First-principles data

[DFT-r2SCAN] orthorhombic Ti₂CuZn₆ (Cmmm): density of electronic states at ε_F = 0.48 per eV per atom
[DFT-r2SCAN] monoclinic La₂CoCuZn (P2₁/m): density of electronic states at ε_F = 0.69 per eV per atom
[r2SCAN+rVV10] triclinic Pr₁₀C₄Br₁₅ (P1̄): density of electronic states at ε_F = 0.12 per eV per atom
[DFT-r2SCAN] rhombohedral YAu₄ZnAl₂ (R3̄m): density of electronic states at ε_F = 0.34 per eV per atom
[DFT-r2SCAN] tetragonal La₅Ag₂Al (I4/mcm): density of electronic states at ε_F = 1.04 per eV per atom
[DFT-r2SCAN] monoclinic Ba₃Au₄Zn₇ (C2/m): density of electronic states at ε_F = 0.40 per eV per atom
[DFT-r2SCAN] Ba2Au3Zn6 (P-62m): density of electronic states at ε_F = 0.47 per eV per atom
[DFT-r2SCAN] monoclinic Cu₄GaAl (C2/m): density of electronic states at ε_F = 0.22 per eV per atom
[DFT-r2SCAN] monoclinic La₃Sc₇Pt₄ (C2/m): density of electronic states at ε_F = 1.07 per eV per atom
[DFT-r2SCAN] tetragonal MgIn₄Sn₅ (P4/mmm): density of electronic states at ε_F = 0.48 per eV per atom
[r2SCAN+rVV10] monoclinic Na₂Cr₂VTe₆ (C2/m): density of electronic states at ε_F = 0.27 per eV per atom
[DFT-r2SCAN] tetragonal LaNiAs₂ (P4/nmm): density of electronic states at ε_F = 0.83 per eV per atom
[DFT-r2SCAN] orthorhombic Hf₂Ir₃Pt₃ (Pmmm): density of electronic states at ε_F = 0.50 per eV per atom
[DFT-r2SCAN] tetragonal AgSnSe₂ (silver tin diselenide) (P4/mmm): density of electronic states at ε_F = 0.49 per eV per atom
[DFT-r2SCAN] cubic Zr₆Pd₇Ga₁₆ (Fm3̄m): density of electronic states at ε_F = 0.34 per eV per atom
[r2SCAN+rVV10] tetragonal ZnV₂Te₄ (I4₁/amd): density of electronic states at ε_F = 0.16 per eV per atom
[DFT-r2SCAN] YNiCuGa2 (I-4m2): density of electronic states at ε_F = 0.60 per eV per atom
[DFT-r2SCAN] Ba2ZnRuO6 (Fm-3m): density of electronic states at ε_F = 0.65 per eV per atom
[DFT-r2SCAN] orthorhombic Hf₄V₃Mn₅ (Amm2): density of electronic states at ε_F = 0.55 per eV per atom
[DFT-r2SCAN] tetragonal Cu₁₂Al₃Si (P4/mmm): density of electronic states at ε_F = 0.28 per eV per atom
[DFT-r2SCAN] tetragonal ZrTaMn₂ (P4/mmm): density of electronic states at ε_F = 0.56 per eV per atom
[DFT-r2SCAN] tetragonal Ca₂Cu₄AgGe₃ (P4̄m2): density of electronic states at ε_F = 0.36 per eV per atom
[r2SCAN+U] orthorhombic CaYMn₂O₆ (Pmn2₁): density of electronic states at ε_F = 0.14 per eV per atom
[DFT-r2SCAN] cubic Li₂AgSn (F4̄3m): density of electronic states at ε_F = 0.26 per eV per atom
[DFT-r2SCAN] orthorhombic CaLaPt (Amm2): density of electronic states at ε_F = 0.76 per eV per atom
[DFT-r2SCAN] tetragonal TaRu₃Si₂ (P4/mmm): density of electronic states at ε_F = 0.55 per eV per atom
[DFT-r2SCAN] tetragonal Mg₂ZrRh (I4/mmm): density of electronic states at ε_F = 0.47 per eV per atom
[DFT-r2SCAN] monoclinic Mg₂Pt₂In (C2/c): density of electronic states at ε_F = 0.26 per eV per atom
[DFT-r2SCAN] orthorhombic CoIr₂ (Pnma): density of electronic states at ε_F = 1.01 per eV per atom
[DFT-r2SCAN] CuCoPdS4 (Imma): density of electronic states at ε_F = 0.040 per eV per atom
[DFT-r2SCAN] tetragonal Ca₄GaP (P4/mmm): density of electronic states at ε_F = 0.30 per eV per atom
[DFT-r2SCAN] tetragonal GdCoAl₄Si₂ (P4/mmm): density of electronic states at ε_F = 0.21 per eV per atom